Computed values

an extra Sn atom in amorphous Ta3N5 (charge +2, mean over cells' lowest sites) was studied in r²SCAN (remark: this method missed its lab check; a learned potential made the glass), where its NN distance around Sn equals 2.21 Å.

A native O interstitial neighboring substitutional Y on the La site in hexagonal La2O3 in P-3m1, No. 164 (charge 0, at a 6-fold site of O, C1 symmetry, local vibrational mode: the only one, mainly a stretch of O-O) was studied in r²SCAN (remark: its lab check passed, but had no case like this), where its harmonic ¹⁶O → ¹⁸O isotope shift for the defect O atom equals -26.2 cm-1 and its Δω_harm (¹⁶O → ¹⁸O, one O at 1.46 Å from the defect O) equals -25.8 cm-1.